First-principles data

formula & case & method & NN O–O distance r(O–O) [Å] & k$_{stretch}$(O–O) for the nearest O [eV/Å²] & d(O–O) to the 2nd nearest O [Å] & longitudinal force constant between O and its 2nd nearest O neighbour [eV/Å²] \\
\hline
monoclinic HfO$_2$ & 3-fold O lattice site & r²SCAN & 2.52 & 4.9 & 2.56 & 4.6 \\